DFT results

According to r2SCAN+SOC, orthorhombic Ag2S3 (Immm, No. 71) has a density of states within about 0.2 eV of the Fermi level of 0.393 states/eV per atom.
According to DFT (r2SCAN), orthorhombic Bi4Hf4Cd3Mg (Amm2, No. 38) has a density of states within about 0.4 eV of the Fermi level of 0.412 states/eV per atom.